Cu2Mn3S4 (Cc) / r2SCAN / magnetization M: 0.00 Bohr magnetons per atom
Ta2BeB2 (P4/mbm) / r2SCAN / ρ: 12.04 g/cm^3 / energy above the convex hull of competing phases: 243 meV per atom / E_coh per atom: 6.97 eV atom⁻¹ / DOS(E_F): 0.38 per eV per atom
Sb4TeSe5 (P21/m), (30-1) surface / r2SCAN+rVV10 / surface energy per unit area: 0.26 J/m²
Fe4CoAlSi4 (P4mm) / r2SCAN / calculated bandgap: 0.00 eV
LaAuGe (P63mc) / r2SCAN / formation energy: -0.98 eV atom⁻¹
Nd3Al5O12 (Ia-3d) / r2SCAN / ρ: 5.48 g/cm^3 / energy above the convex hull of competing phases: 33 meV per atom
TlI2 (P21/c) / HSE06, on the structure from r2SCAN+rVV10, of the electrons alone, at long wavelengths / optical birefringence from the HSE06 hybrid functional: 0.711 / refractive index n (HSE06): 2.572
NaSbTeO6 (P321) / HSE06 / calculated bandgap: 3.32 eV
MgAl2SiP4 (I-42m), temperature: 300 / Boltzmann equation in r2SCAN+rVV10 / average κ_lat (r2SCAN+vdW, 300 K): 43.5 W m-1 K-1 / minimum over directions of the lattice thermal conductivity κ_l at room temperature from r2SCAN Boltzmann transport: 43.06 W m-1 K-1 / ratio of maximum to minimum directional lattice thermal conductivity at room temperature from the Boltzmann transport equation with the r2SCAN functional: 1.02 / mean phonon Γ/ω at room temperature (r2SCAN BTE): 0.40 % / Wigner coherence term as a fraction of the total lattice thermal conductivity at room temperature (r2SCAN, Boltzmann transport): 0.37 %
Zn4CoS5 (I-4), temperature: 300 / r2SCAN (remark: without scattering by spins) / LTC in the direction of easiest heat flow at room temperature from the phonon Boltzmann equation at the r2SCAN level: 36.54 W m-1 K-1 / directionally averaged lattice thermal conductivity κ_l at room temperature for a monoisotopic composition (Peierls–Boltzmann equation, r2SCAN): 39.27 W m-1 K-1 / κ_lat along the a axis at room temperature from the phonon Boltzmann equation in r2SCAN: 36.54 W m-1 K-1 / phonon thermal conductivity along b at room temperature from r²SCAN Boltzmann transport calculations: 36.54 W m-1 K-1 / phonon thermal conductivity along the c axis at room temperature from r2SCAN Boltzmann transport calculations: 34.78 W m-1 K-1
MgAs2 (Pna21) / r2SCAN+rVV10 / formation energy: -0.37 eV atom⁻¹
InTeI (P3m1) / HSE06 / calculated minimum vertical gap between the valence and conduction bands: 1.80 eV / calculated band gap in the presence of spin-orbit coupling: 1.45 eV
CaAs2O6 (P-31m) / HSE06 / calculated minimum vertical gap between the valence and conduction bands: 6.16 eV / ρ: 4.60 g/cm^3
Li2Ag3 (I4/mmm) / r2SCAN / mean atomic volume: 15.9 Å3/atom
FeN (F-43m), double counting: fixed, bands: r2scan, kelvin: 600, wavelength: 5000 / r2SCAN+DMFT at 600 K with no U on the anions and a fixed double counting (remark: as a metal, which may be false) / E_g from paramagnetic DMFT optics: 0.0 eV / reflectance at a wavelength of 5000 nm from dynamical mean-field theory: 92 % / DMFT absorption coefficient at 5000 nm: 35.5 per μm / optical spectral weight ratio SW_DMFT/SW_band (0.5 eV cutoff): 90 % / share of incident solar energy absorbed by a flat surface in DMFT: 32 % / daylight transmittance of a 10 nm film of the metal from dynamical mean-field theory: 24 %
HgSbP (P3m1) / r2SCAN, for the best-conducting or the mean polarisation (remark: above a zero of ε1 at 1.60 eV that is too damped to count) / ħω_p of the lowest plasmon (most conductive polarisation or polarisation average): 15.98 eV